Relaxed structures from a DFT study of an ordered monolayer of the phosphonic acid C11H26NO3P (R-PO(OH)2 → RPO3H* + ½ H2, R = 11-aminoundecyl) on bare Ni(111)

They can include metastable forms, forms that only their symmetry keeps from distorting, and reference structures, such as a clean host or a free molecule. Many lattices were held, and may come from another functional. Learned potentials proposed many of the starting structures, and made any amorphous part.

A slab (11 C, 25 H, 1 N, 16 Ni, 3 O and 1 P atoms, net moment 10.3 μB), relaxed in rev-vdW-DF2 with the first 8 atoms held:
57
Lattice="-4.9006 0 0 0 -4.244 0 0 0 42" pbc="T T F"
Ni -2.45 -2.829 1
Ni 0 -2.829 1
Ni -3.675 -0.707 1
Ni -1.225 -0.707 1
Ni -3.675 -3.537 3.001
Ni -1.225 -3.537 3.001
Ni -2.45 -1.415 3.001
Ni 0 -1.415 3.001
Ni -4.888 -4.243 5.033
Ni -1.223 -2.13 5
Ni -2.459 -0.013 5.01
Ni -3.692 -2.116 5.055
Ni -2.443 -2.835 6.959
Ni -1.215 -0.717 6.961
Ni -0.012 -2.831 7.083
Ni -3.634 -0.719 7.145
O -0.437 -3.059 8.961
O -3.518 -0.621 9.14
P -4.335 -3.772 9.885
H -3.267 -1.883 9.955
O -3.319 -2.742 10.524
H -0.81 -1.164 10.899
C -0.35 -0.23 11.272
H -1.184 -3.769 11.449
H -3.598 -1.141 12.357
C -4.449 -0.468 12.558
H -4.021 -3.755 12.908
H -0.876 -2.016 13.289
C -0.421 -1.075 13.659
H -1.27 -0.395 13.875
H -3.706 -2.043 14.728
C -4.55 -1.357 14.948
H -4.087 -0.418 15.312
H -0.987 -2.892 15.686
C -0.517 -1.958 16.055
H -1.355 -1.268 16.28
H -3.807 -2.947 17.112
C -4.642 -2.253 17.338
H -4.167 -1.32 17.702
H -1.095 -3.771 18.083
C -0.605 -2.847 18.452
H -1.428 -2.145 18.692
H -3.894 -3.865 19.478
C -4.717 -3.164 19.723
H -4.227 -2.241 20.09
H -1.174 -0.432 20.468
C -0.674 -3.759 20.84
H -1.489 -3.052 21.093
H -3.974 -0.575 21.856
C -4.773 -4.094 22.099
H -4.266 -3.181 22.471
H -1.267 -1.322 22.858
C -0.736 -0.422 23.217
H -1.522 -3.925 23.479
N -4.803 -0.818 24.365
H -4.3 -4.241 24.717
H -0.492 -1.151 25.132

A slab (11 C, 25 H, 1 N, 16 Ni, 3 O and 1 P atoms, net moment 10.3 μB), relaxed in rev-vdW-DF2 with the first 8 atoms held:
57
Lattice="-4.9006 0 0 0 -4.244 0 0 0 42" pbc="T T F"
Ni -2.45 -2.829 1
Ni 0 -2.829 1
Ni -3.675 -0.707 1
Ni -1.225 -0.707 1
Ni -3.675 -3.537 3.001
Ni -1.225 -3.537 3.001
Ni -2.45 -1.415 3.001
Ni 0 -1.415 3.001
Ni -3.677 -2.129 4.999
Ni -2.44 -0.002 5.03
Ni -0.013 -0.014 5.014
Ni -1.242 -2.118 5.058
Ni -0.002 -2.84 6.967
Ni -3.674 -0.723 6.962
Ni -2.464 -2.838 7.063
Ni -1.195 -0.729 7.157
O -3.02 -3.156 8.903
O -1.188 -0.692 9.176
P -2.059 -3.86 9.881
H -1.016 -1.954 10
O -1.099 -2.812 10.574
H -3.529 -1.234 10.751
C -3.078 -0.324 11.188
H -3.905 -3.844 11.303
H -1.62 -1.355 12.438
C -2.437 -0.623 12.549
H -1.991 -3.945 12.964
H -3.987 -2.048 13.047
C -3.492 -1.173 13.515
H -4.291 -0.417 13.649
H -2.189 -2.381 14.755
C -2.947 -1.583 14.883
H -4.613 -2.887 15.33
H -2.414 -0.729 15.345
C -4.051 -2.068 15.823
H -4.783 -1.251 15.974
H -2.856 -3.403 17.043
C -3.557 -2.557 17.185
H -0.403 -3.768 17.592
H -2.971 -1.756 17.676
C -4.701 -2.99 18.103
H -0.485 -2.133 18.257
H -3.58 -0.151 19.313
C -4.246 -3.522 19.462
H -1.124 -0.443 19.863
H -3.629 -2.755 19.97
C -0.508 -3.92 20.371
H -1.174 -3.046 20.514
H -4.315 -1.087 21.6
C -0.063 -0.199 21.736
H -1.868 -1.317 22.132
H -4.338 -3.686 22.247
C -1.23 -0.564 22.648
H -1.866 -3.918 22.799
H -0.3 -1.915 23.91
N -0.752 -0.997 23.966
H -1.532 -1.097 24.62

A slab (11 C, 25 H, 1 N, 16 Ni, 3 O and 1 P atoms, net moment 10.7 μB), relaxed in rev-vdW-DF2 with the first 8 atoms held:
57
Lattice="-2.4503 4.244 0 -4.9006 0 0 0 0 42" pbc="T T F"
Ni -4.901 1.415 1
Ni -2.45 1.415 1
Ni -6.126 3.537 1
Ni -3.675 3.537 1
Ni -3.675 0.707 3.001
Ni -1.225 0.707 3.001
Ni -4.901 2.829 3.001
Ni -2.45 2.829 3.001
Ni -4.9 0.012 5.038
Ni -6.122 2.12 5.01
Ni -3.686 2.12 5.022
Ni -4.888 4.23 5.022
Ni -2.471 1.396 6.946
Ni -6.131 3.544 6.988
Ni -4.935 1.429 7.123
Ni -3.67 3.539 7.075
O -3.1 3.259 8.936
O -5.077 1.634 9.155
H -1.741 1.169 9.628
P -3.749 2.13 9.742
O -2.702 0.922 9.838
C -4.005 2.664 11.448
H -4.694 3.522 11.399
H -7.038 3.753 11.49
H -4.519 1.85 11.991
C -2.692 3.05 12.139
H -2.05 2.155 12.235
H -1.066 0.35 13.417
C -2.904 3.676 13.519
H -3.444 0.449 13.592
H -3.498 2.99 14.153
C -6.496 4.016 14.23
H -5.892 3.094 14.341
H -4.849 1.337 15.494
C -4.246 0.414 15.604
H -2.334 1.423 15.668
H -2.396 3.982 16.242
C -2.936 0.751 16.311
H -4.785 4.072 16.423
H -3.723 2.327 17.57
C -3.126 1.4 17.682
H -6.105 2.392 17.731
H -3.728 0.732 18.327
C -1.809 1.728 18.38
H -1.216 0.798 18.489
H -2.538 3.329 19.639
C -1.979 2.379 19.752
H -4.922 3.299 19.81
H -2.609 1.738 20.396
C -5.549 2.648 20.45
H -4.988 1.702 20.562
H -3.771 0.02 21.722
C -5.696 3.288 21.826
H -3.78 4.041 21.947
H -6.34 2.654 22.46
N -4.384 3.404 22.477
H -4.48 3.812 23.41

A slab (11 C, 25 H, 1 N, 16 Ni, 3 O and 1 P atoms, net moment 10.7 μB), relaxed in rev-vdW-DF2 with the first 8 atoms held:
57
Lattice="-2.4503 4.244 0 -4.9006 0 0 0 0 42" pbc="T T F"
Ni -4.901 1.415 1
Ni -2.45 1.415 1
Ni -6.126 3.537 1
Ni -3.675 3.537 1
Ni -3.675 0.707 3.001
Ni -1.225 0.707 3.001
Ni -4.901 2.829 3.001
Ni -2.45 2.829 3.001
Ni -6.122 2.124 5.025
Ni -3.658 2.12 5.048
Ni -7.336 4.238 5.013
Ni -4.905 4.239 5.015
Ni -4.887 1.413 6.982
Ni -3.686 3.532 6.987
Ni -2.47 1.398 7.055
Ni -6.158 3.506 7.108
O -1.643 0.693 8.768
O -6.135 3.448 9.198
H -2.793 2.946 9.641
P -4.774 3.919 9.711
O -3.75 2.7 9.87
C -2.488 0.31 11.395
H -3.147 1.19 11.352
H -5.484 1.344 11.403
H -5.468 3.772 11.971
C -1.146 0.648 12.052
H -2.981 3.975 12.12
C -1.314 1.251 13.448
H -1.906 2.185 13.377
H -4.283 2.225 13.521
H -1.916 0.565 14.076
C -4.889 1.542 14.148
H -4.303 0.605 14.221
C -5.056 2.145 15.543
H -5.642 3.083 15.47
H -3.122 3.112 15.62
H -5.663 1.461 16.168
C -3.732 2.432 16.247
H -3.15 1.493 16.325
C -3.899 3.041 17.639
H -4.475 3.985 17.56
H -6.856 3.986 17.72
H -4.516 2.366 18.264
C -2.575 3.316 18.347
H -2.005 2.369 18.427
H -0.842 0.639 19.652
C -2.737 3.928 19.738
H -3.225 0.59 19.816
H -3.369 3.271 20.364
C -6.307 4.173 20.443
H -5.751 3.221 20.536
H -4.531 1.52 21.745
C -4.001 0.544 21.832
H -2.083 1.29 21.953
N -2.688 0.654 22.482
H -7.091 4.14 22.456
H -2.781 1.061 23.416

A slab (11 C, 25 H, 1 N, 20 Ni, 3 O and 1 P atoms, net moment 12.9 μB), relaxed in rev-vdW-DF2 with the first 10 atoms held:
61
Lattice="-6.1257 2.122 0 0 -4.244 0 0 0 42" pbc="T T F"
Ni -2.45 -2.829 1
Ni 0 -2.829 1
Ni -3.675 -0.707 1
Ni -1.225 -0.707 1
Ni -4.901 1.415 1
Ni -1.225 -3.537 3.001
Ni -4.901 -1.415 3.001
Ni -2.45 -1.415 3.001
Ni 0 -1.415 3.001
Ni -3.675 0.707 3.001
Ni -1.226 -2.125 4.999
Ni -4.887 0.01 5.045
Ni -2.453 -0.002 5.004
Ni -6.112 2.116 5.028
Ni -3.689 -2.115 5.056
Ni -2.419 -2.834 6.981
Ni -0.01 -2.824 6.979
Ni -1.212 -0.71 6.989
Ni -3.646 -0.71 7.071
Ni -4.925 1.43 7.143
O -3.151 -0.409 8.931
O -4.989 1.387 9.135
P -4.141 0.31 9.865
H -5.197 -1.585 9.978
O -5.126 -0.726 10.542
H -2.645 -2.339 10.654
H -1.596 -0.358 11.18
C -3.198 1.1 11.172
H -3.901 -2.655 11.868
C -2.218 0.186 11.915
H -0.771 -2.503 12.236
H -2.774 -0.574 12.492
C -1.304 -3.255 12.84
H -5.869 1.622 12.839
C -0.281 -4.116 13.576
H -1.914 -2.697 13.577
H -4.848 -0.507 13.677
H -0.798 -0.581 14.25
C -5.396 -1.173 14.372
H -3.871 -2.704 14.468
H -5.933 -0.502 15.07
C -4.4 -2.021 15.16
H -2.82 -0.548 15.234
C -3.379 -1.194 15.938
H -4.949 1.566 15.861
H -1.86 -2.729 16.065
H -3.913 -0.501 16.616
C -2.393 -2.037 16.745
H -0.819 -0.56 16.814
H -2.951 -2.683 17.449
C -1.372 -1.208 17.521
H -5.992 -0.631 17.64
H -1.9 -0.514 18.204
C -0.383 -2.051 18.323
H -4.965 1.574 18.333
H -0.924 -2.679 19.054
C -5.469 0.903 19.064
H -3.944 -0.489 19.167
N -4.537 0.046 19.808
H -5.963 1.568 19.791
H -3.918 0.61 20.394

A slab (11 C, 25 H, 1 N, 20 Ni, 3 O and 1 P atoms, net moment 12.9 μB), relaxed in rev-vdW-DF2 with the first 10 atoms held:
61
Lattice="-6.1257 2.122 0 0 -4.244 0 0 0 42" pbc="T T F"
Ni -2.45 -2.829 1
Ni 0 -2.829 1
Ni -3.675 -0.707 1
Ni -1.225 -0.707 1
Ni -4.901 1.415 1
Ni -1.225 -3.537 3.001
Ni -4.901 -1.415 3.001
Ni -2.45 -1.415 3.001
Ni 0 -1.415 3.001
Ni -3.675 0.707 3.001
Ni -3.688 -2.109 5.037
Ni -1.217 -2.131 5.011
Ni -2.465 -0.007 5.019
Ni -0.002 -0.002 4.995
Ni -4.897 0.007 5.06
Ni -0.043 -2.854 7.031
Ni -2.452 -2.818 6.971
Ni -1.251 -0.727 6.973
Ni -4.927 1.414 7.036
Ni -3.646 -0.667 7.121
O -5.647 -2.127 8.759
O -3.729 -0.473 9.143
P -4.681 -1.503 9.799
H -3.667 0.797 9.929
O -3.823 -2.606 10.518
H -0.107 -2.035 10.508
C -5.692 -0.711 11.05
H -1.183 -0.037 11.003
C -0.563 -3.757 11.754
H -5.024 -0.215 11.774
H -2.007 -2.201 12.092
H -0.018 -0.287 12.322
C -1.473 -2.96 12.687
H -3.029 -0.211 12.681
H -0.858 -2.41 13.425
C -2.494 0.418 13.417
H -4.058 -2.345 13.515
H -1.974 -0.288 14.091
C -3.507 -3.006 14.211
H -5.02 -0.304 14.316
H -2.97 -2.331 14.906
C -4.497 0.389 15.002
H -6.082 1.857 15.063
H -3.943 -0.259 15.708
C -5.523 1.216 15.771
H -0.914 -2.441 15.902
H -4.993 -2.329 16.447
C -0.382 -1.748 16.58
H -1.953 -0.267 16.648
H -5.948 -0.269 17.285
C -1.402 -0.916 17.355
H -2.912 -2.457 17.472
H -0.872 -0.224 18.038
C -2.392 -1.758 18.156
H -3.929 -0.248 18.172
H -1.851 -2.389 18.885
C -3.428 -0.924 18.901
H -4.963 -2.304 18.997
N -4.363 -1.779 19.641
H -2.93 -0.264 19.63
H -4.976 -1.216 20.234

A slab (11 C, 25 H, 1 N, 20 Ni, 3 O and 1 P atoms, net moment 12.9 μB), relaxed in rev-vdW-DF2 with the first 10 atoms held:
61
Lattice="-6.1257 2.122 0 0 -4.244 0 0 0 42" pbc="T T F"
Ni -2.45 -2.829 1
Ni 0 -2.829 1
Ni -3.675 -0.707 1
Ni -1.225 -0.707 1
Ni -4.901 1.415 1
Ni -1.225 -3.537 3.001
Ni -4.901 -1.415 3.001
Ni -2.45 -1.415 3.001
Ni 0 -1.415 3.001
Ni -3.675 0.707 3.001
Ni -3.666 -2.125 5.02
Ni -4.901 -0.005 4.991
Ni -0.009 -0.008 5.007
Ni -1.245 -2.117 5.054
Ni -2.439 0.008 5.05
Ni -6.098 -0.714 6.964
Ni -3.69 -0.71 6.986
Ni -4.895 1.41 6.978
Ni -2.476 -2.825 7.143
Ni -1.193 -0.713 7.092
O -0.96 -0.623 9.037
O -2.714 -3.018 9.093
H -0.513 -1.804 9.735
P -1.574 0.545 9.858
O -0.393 -2.717 10.218
H -3.555 -1.598 10.895
H -4.266 -0.018 11.193
C -2.117 -0.059 11.465
C -3.494 -0.717 11.557
H -1.325 -0.742 11.822
H -2.08 -3.421 12.13
H -5.253 1.605 12.639
H -5.927 -1.026 12.902
C -3.775 -1.103 13.012
C -5.145 -1.724 13.255
H -2.989 -1.799 13.368
H -3.673 -0.2 13.648
H -0.753 -1.467 14.419
C -5.378 -2.061 14.728
H -1.412 0.155 14.663
C -0.625 -0.541 15.014
H -4.592 1.484 15.076
H -5.251 -1.142 15.335
H -2.354 -2.38 16.178
H -3.014 -0.759 16.423
C -0.853 -0.855 16.492
H -0.068 -1.55 16.849
C -2.228 -1.455 16.776
H -0.726 0.072 17.085
H -3.95 0.93 17.903
H -4.621 -1.694 18.177
C -2.463 -1.777 18.252
C -3.834 -2.397 18.51
H -1.666 -2.459 18.61
H -2.36 -0.848 18.848
H -0.001 -0.697 19.784
C -4.082 -2.742 19.972
N -5.376 0.814 20.122
H -3.291 0.816 20.331
H -4.006 -1.812 20.575
H -5.575 0.631 21.109

A slab (11 C, 25 H, 1 N, 24 Ni, 3 O and 1 P atoms, net moment 15 μB), relaxed in rev-vdW-DF2 with the first 12 atoms held:
65
Lattice="-7.3508 0 0 0 -4.244 0 0 0 42" pbc="T T F"
Ni -4.901 -2.829 1
Ni -2.45 -2.829 1
Ni 0 -2.829 1
Ni -6.126 -0.707 1
Ni -3.675 -0.707 1
Ni -1.225 -0.707 1
Ni -6.126 -3.537 3.001
Ni -3.675 -3.537 3.001
Ni -1.225 -3.537 3.001
Ni -4.901 -1.415 3.001
Ni -2.45 -1.415 3.001
Ni 0 -1.415 3.001
Ni -7.336 -4.233 5.046
Ni -4.911 -4.243 5.017
Ni -2.45 -4.238 4.996
Ni -3.68 -2.117 5.003
Ni -1.214 -2.122 5.021
Ni -6.141 -2.11 5.062
Ni -4.868 -2.821 6.99
Ni -2.465 -2.82 6.999
Ni -3.65 -0.7 6.999
Ni -1.251 -0.692 6.973
Ni -0.033 -2.807 7.115
Ni -6.089 -0.699 7.11
O -5.772 -0.48 9.026
O -0.161 -2.856 9.078
H -0.579 -1.653 9.833
P -6.847 -4.017 9.864
O -0.646 -0.749 10.33
H -4.7 -1.951 10.616
H -4.026 -3.571 10.829
C -4.703 -2.827 11.289
C -6.116 -3.416 11.397
H -6.822 -2.683 11.83
H -2.736 -0.964 12.032
H -6.112 -0.039 12.083
H -2.079 -2.587 12.226
C -4.188 -2.442 12.677
C -2.778 -1.858 12.682
H -4.885 -1.711 13.136
H -4.218 -3.333 13.335
H -0.924 -4.182 13.516
H -0.188 -1.538 13.653
C -2.304 -1.499 14.091
C -0.919 -0.856 14.133
H -3.036 -0.806 14.553
H -2.307 -2.407 14.725
H -6.404 -3.217 14.948
H -5.683 -0.582 15.066
C -0.439 -0.523 15.546
C -6.397 -4.139 15.562
H -1.155 -4.078 16.037
H -0.435 -1.446 16.158
H -4.472 -2.296 16.3
H -3.777 -3.914 16.428
C -4.469 -3.209 16.927
C -5.877 -3.804 16.96
H -6.576 -3.103 17.454
H -2.499 -1.506 17.633
H -5.877 -0.478 17.58
N -2.524 -2.373 18.178
C -3.904 -2.867 18.301
H -4.591 -2.153 18.806
H -3.881 -3.778 18.926
H -2.134 -2.147 19.096

A slab (11 C, 25 H, 1 N, 24 Ni, 3 O and 1 P atoms, net moment 15.7 μB), relaxed in rev-vdW-DF2 with the first 12 atoms held:
65
Lattice="-1.2251 6.366 0 -4.9006 0 0 0 0 42" pbc="T T F"
Ni -4.901 1.415 1
Ni -2.45 1.415 1
Ni -3.675 3.537 1
Ni -1.225 3.537 1
Ni -4.901 5.659 1
Ni -2.45 5.659 1
Ni -3.675 0.707 3.001
Ni -1.225 0.707 3.001
Ni -4.901 2.829 3.001
Ni -2.45 2.829 3.001
Ni -3.675 4.951 3.001
Ni -1.225 4.951 3.001
Ni -3.678 2.11 5.011
Ni -1.211 2.111 5.02
Ni -4.901 4.246 4.999
Ni -2.448 4.254 5.021
Ni -3.675 6.35 5.033
Ni -0.005 0.001 5.064
Ni -2.443 1.421 6.967
Ni -3.666 3.527 6.968
Ni -1.232 3.524 6.978
Ni -4.909 5.62 7.033
Ni -4.88 1.45 7.127
Ni -2.47 5.639 7.12
O -4.69 1.498 9.113
O -2.526 5.752 9.166
O -4.992 5.453 9.374
H -3.992 5.709 9.45
P -0.048 0.113 9.696
C -0.207 0.273 11.487
H -1.116 0.889 11.62
H -4.585 4.36 11.686
H -2.168 4.605 11.727
H -4.261 0.889 11.84
C -1.536 5.325 12.276
C -5.091 4.685 12.613
H -3.342 2.565 13.11
H -0.969 2.723 13.079
H -4.437 5.446 13.083
H -2.067 5.537 13.223
C -5.244 3.496 13.562
C -3.92 2.875 14.002
H -4.712 0.906 14.435
H -2.197 0.741 14.52
H -3.304 3.644 14.506
H -0.905 3.816 14.462
C -4.101 1.679 14.937
C -2.786 1.058 15.403
H -4.689 1.995 15.821
H -4.809 5.457 15.82
H -2.173 1.83 15.908
H -2.293 5.304 15.938
C -4.205 6.228 16.335
C -2.898 5.602 16.817
H -3.584 0.173 17.211
H -3.708 3.631 17.193
H -1.073 0.001 17.348
H -1.172 3.534 17.304
C -3.107 4.392 17.728
C -1.802 3.757 18.195
H -2.429 1.81 18.482
H -3.695 4.68 18.618
H -1.235 4.486 18.799
N -2.064 2.588 19.038
H -1.209 2.261 19.494

A slab (11 C, 25 H, 1 N, 24 Ni, 3 O and 1 P atoms, net moment 15 μB), relaxed in rev-vdW-DF2 with the first 12 atoms held:
65
Lattice="-7.3508 0 0 0 -4.244 0 0 0 42" pbc="T T F"
Ni -4.901 -2.829 1
Ni -2.45 -2.829 1
Ni 0 -2.829 1
Ni -6.126 -0.707 1
Ni -3.675 -0.707 1
Ni -1.225 -0.707 1
Ni -6.126 -3.537 3.001
Ni -3.675 -3.537 3.001
Ni -1.225 -3.537 3.001
Ni -4.901 -1.415 3.001
Ni -2.45 -1.415 3.001
Ni 0 -1.415 3.001
Ni -4.901 -4.234 5.004
Ni -0.009 -4.242 5.025
Ni -6.126 -2.099 5.03
Ni -3.676 -2.121 5.005
Ni -1.21 -2.117 5.049
Ni -2.432 -0.007 5.033
Ni -4.863 -2.798 7
Ni -2.481 -2.838 6.992
Ni -0.024 -2.821 7.019
Ni -6.109 -0.688 7.026
Ni -3.684 -0.703 6.997
Ni -1.281 -0.738 7.14
O -6.494 -3.587 8.653
O -1.052 -0.958 9.187
P -0.036 -4.199 9.778
H -1.025 -2.24 9.971
H -5.822 -1.578 10.329
O -0.793 -3.067 10.555
H -4.676 -3.542 10.668
C -6.266 -0.759 10.924
C -5.156 -4.109 11.488
H -3.617 -1.373 11.469
H -6.851 -1.227 11.732
H -2.561 -3.426 12.133
H -5.592 -3.37 12.183
C -4.092 -0.697 12.205
H -1.485 -1.371 12.767
C -3.016 -4.096 12.88
H -4.577 -1.349 12.957
H -0.355 -3.452 13.392
C -1.917 -0.693 13.529
H -3.482 -3.446 13.644
H -6.616 -1.381 14.089
C -0.806 -4.102 14.166
H -2.361 -1.358 14.294
H -5.508 -3.447 14.708
C -7.067 -0.695 14.832
H -1.241 -3.424 14.923
H -4.45 -1.389 15.424
C -5.969 -4.095 15.478
H -0.174 -1.348 15.599
H -3.296 -3.457 15.96
H -6.433 -3.416 16.216
C -4.878 -0.679 16.156
H -2.242 -1.383 16.677
C -3.751 -4.079 16.751
H -5.335 -1.304 16.948
C -2.65 -0.663 17.405
H -4.17 -3.374 17.495
N -1.536 -4.054 17.852
H -3.093 -1.27 18.225
H -0.763 -0.386 18.196
H -1.831 -3.455 18.627
